alpha-Al<sub>2</sub>O<sub>3</sub> [R-3c], aluminum monovacancy, charge +1, spin 1, about C1 symmetry, nucleus: Al with 6 O at 1.84 to 2.01 Å, 1.87 Å from the atom with the most spin, mean of 2 alike / HSE06 (remark: the state is in doubt; the isotropic part lacks core polarization) / smallest-magnitude principal value of the ²⁷Al hyperfine tensor -8.52 MHz / intermediate-magnitude principal component of A(²⁷Al) -10.3 MHz / largest-magnitude principal value of the ²⁷Al hyperfine tensor -10.7 MHz